At the r2SCAN level, Eu$_3$H(10-11) surface (P6$_3$/mcm, No. 193) shows a vacuum work function of 2.66 eV. At the r2SCAN level, C$_5$Y$_8$(20-1) surface (C2/m, No. 12) (remark: on (20−1), next to Y) shows a r2SCAN activation energy for dissociation of adsorbed NH$_3$ of 0.34 eV, a dissociative chemisorption energy of NH$_3$ with fragments on neighbouring sites at the r²SCAN level of -3.32 eV and a transition-state (TS) energy for NH$_3$ splitting at the r2SCAN level of -0.604 eV. According to r2SCAN, LuIn3Al8P12 (P1, No. 1) has a cell volume per atom of 22.3 Å3/atom. At the r2SCAN+rVV10 level, the (11-20) surface of HgGa4As4S (R3m) shows an ionization energy of 5.41 eV. According to r2SCAN, CdCu$_2$GeSeTe$_3$ (Cm, No. 8) has a formation enthalpy of -0.27 eV per atom. According to r2SCAN, Cu2InGaS4 (I-4) has a bulk elastic modulus of 79 GPa. At the r2SCAN level, an interstitial helium atom in As$_3$NSn$_2$Zn$_2$ (C2, No. 5) shows an interstitial helium binding energy of -0.94 eV, a ΔV$_{rel}$(He_i) of 5.0 Å^3 and a change in total magnetization of the cell upon insertion of one He atom of 0.00 μB. According to r2SCAN, Sc$_3$Se$_2$Te$_2$(31-1) surface (C2/m, No. 12) has a surface formation energy of 0.38 J/m². At the r2SCAN level, the (001) surface of RbSr2Nb3O10 (P4/mmm) (remark: may be polar) shows a surface formation energy of 1.25 J/m². At the r2SCAN level, Li$_3$O$_6$SbZn$_2$ (C2/m, No. 12) shows an energy separation to the next conduction band at the CBM of 3.31 eV, a minimum splitting between the top two valence bands near the VBM of 0.03 eV, a m$_h$* along the lightest direction of 2.01 m₀, a hole effective mass in the heaviest direction of 3.94 m₀, a magnitude of the exchange splitting of the valence band edge of 0.00 eV and a vertical energy spacing from the valence band edge to the next band below of 0.35 eV. According to r2SCANh, Rb2LiAlH6 (P-3m1, No. 164) has a formation enthalpy of -0.37 eV per atom. At the r2SCAN+rVV10 level, O$_2$PbRb$_2$ (P-1, No. 2) shows a calculated lowest direct bandgap of 2.12 eV. According to r2SCAN, ordered In$_{0.5}$Ga$_{0.5}$BO$_3$ (R-3, No. 148) has a magnetization M of 0.00 μ_B/atom. At the r2SCAN level, Al$_{18}$Mn$_8$MoNi$_9$ (C2/m, No. 12) shows a calculated density of 5.57 g/cm3, a decomposition energy (negative if stable) of 18 meV/atom, an E$_{coh}$ of 4.32 eV per atom and an electronic density of states at the Fermi level N(E$_F$) of 0.41 per eV per atom. At the r2SCAN level, BeCdGe2As4 (I-4) shows a bulk elastic modulus of 68 GPa. According to r2SCAN, a neutral platinum-site vacancy in MnPt$_6$W (P4/mmm, No. 123) (in the platinum-rich limit) has an energy of formation of 0.85 eV. According to r2SCAN, the (100) surface of MnPd5Si (P4/mmm) has a surface formation energy of 1.65 J/m². At the r2SCAN+rVV10 level, F$_4$Nb (I4/mmm, No. 139) shows a largest local moment of 0.41 μB, a μ_0M_s of 0.00 T and a FM stabilisation energy against the most favourable competing order of -96 meV per magnetic atom. At the evGW0 level, Hf$_2$O$_7$Sr$_3$ (Ccce, No. 68) shows a calculated bandgap energy of 6.45 eV. At the r2SCAN level, Cu3Au-type Pt$_3$Zn(110) surface shows a vacuum work function of 5.01 eV. At the r2SCAN level, SrNi5As3 (Cmcm) shows a cell volume per atom of 14.9 Å3/atom. According to r2SCAN, the (11-22) surface of Hf5ZnSb3 (P63/mcm) has a vacuum work function of 3.95 eV. According to HSE06, RbAlS3 (Cc) has a formation enthalpy of -1.12 eV per atom. According to HSE06+D3, HgCdTe2 (R3m) has a magnetization M of 0.00 μ_B/atom.